{"formula": "α-cristobalite SiO₂(101) bearing 4.9 Si–H bonds per nm²", "case": "recoil ejection of Si from the surface, kick along the outward normal to the Si atom, which has 4 Si-O bonds to the surface and lies 2.36 Å below the highest atom, 1.63 nm² cell at 0 K", "xc": "r2SCAN molecular dynamics", "remark": "not checked against measurements", "estimated kinetic energy of outward center-of-mass motion of escaped SiO for a recoil of 30.41 eV [eV]": 0.84}